Computed values

Crystal, Space group, Method, Bulk modulus K [GPa]
spinel Lu2CdS4, -, DFT-r2SCAN, 72
Li5Cu4P6, "Immm, orthorhombic", DFT-r2SCAN, 75
Zr2TaFe8Al, "R3m, rhombohedral", DFT-r2SCAN, 150
Pt4Au5, "I4/mmm, tetragonal", DFT-r2SCAN, 202